Calculated properties

According to r2SCAN, PtAu11Zn4 (space group R3m, #160) (remark: doubtful) has a density of states within about 0.4 eV of the Fermi level of 0.332 states/eV per atom.

According to r2SCAN, a neutral Zr self-interstitial in ZrNiSi (space group Imm2, #44) (24-atom host supercell) has a density of states within about 0.4 eV of the Fermi level of 0.500 states/eV per atom.

According to HSE06, C substituting for N (site 3 of 5) in Ga5AlN5As (space group Cm) (1 in 15) has a density of states within about 0.4 eV of the Fermi level of 0.019 states/eV per atom.

At the PBEsol level, a vanadium substitutional on Cr in PdCrO4 (space group I41md, #109) (1 of 4 replaced) shows a density of states within about 0.4 eV of the Fermi level of 0.436 states/eV per atom, a spin polarisation near the Fermi level of 42.70 %, a net spin moment of the cell of 6.612 μB and a largest spin moment on one atom of 1.676 μB.

According to r2SCAN, a Ni substitutional on Mn (3-fold site) in Mn6B2Si (space group Immm, #71) (1 of 24 replaced) has a density of states within about 0.4 eV of the Fermi level of 0.755 states/eV per atom, a spin polarisation near the Fermi level of 12.52 % and a largest spin moment on one atom of 2.204 μB.

According to HSE06, an Al substitutional on Co in CoAu2AgIn (space group P3m1, #156) (1 of 6 replaced) has a density of states within about 0.4 eV of the Fermi level of 0.299 states/eV per atom, a spin polarisation near the Fermi level of -7.17 % and a largest spin moment on one atom of 2.042 μB.

At the HSEsol level, ordered Hf0.5Zr2.5CP (space group Amm2, #38) shows a density of states within about 0.4 eV of the Fermi level of 0.339 states/eV per atom.

At the mBEEF level, a Nb substitutional on Sc (13-fold site) in Sc3CoAu2 (space group P4/mmm, #123) (1 of 12 replaced) shows a density of states within about 0.4 eV of the Fermi level of 0.599 states/eV per atom, a spin polarisation near the Fermi level of 8.08 % and a largest spin moment on one atom of 1.507 μB.

According to HSEsol, a 2D slab of NbSe5 has a density of states within about 0.4 eV of the Fermi level of 0.222 states/eV per atom.

At the r2SCAN level, an O substitutional on N (next to 6 Ta) in Ta2NbN3 (space group Amm2, #38) (x_O = 16.7%) shows a density of states within about 0.4 eV of the Fermi level of 0.273 states/eV per atom.

At the PBEsol level, a Ru substitutional on Co in BaCoGa6 (space group P4/mmm, #123) (1 of 4 replaced) shows a density of states within about 0.4 eV of the Fermi level of 0.491 states/eV per atom.

According to r2SCAN+SOC, Au substituting for Mo in β-MoB (space group Cmcm) (12.5% Au) has a density of states within about 0.4 eV of the Fermi level of 0.408 states/eV per atom.

At the rMS-RPBEl level, a N substitutional on C (site 6 of 7) in Hf3Ta4C7 (space group Cm, #8) (1 of 21 replaced) shows a density of states within about 0.4 eV of the Fermi level of 0.262 states/eV per atom.

At the r2SCAN level, a neutral vacancy on the Si sublattice in CaAl2Si2 (space group P63/mmc, #194) (30-atom host supercell) shows a density of states within about 0.4 eV of the Fermi level of 0.222 states/eV per atom.

At the r2SCAN level, a Be substitutional on Pd (site 2 of 2) in TiAl3-type Pd3In (1 of 24 replaced) shows a density of states within about 0.4 eV of the Fermi level of 0.378 states/eV per atom.

According to HISS, a neutral La vacancy (site 3 of 3) in La4Sb3O4 (space group C2) (33-atom cell) has a density of states within about 0.4 eV of the Fermi level of 0.159 states/eV per atom.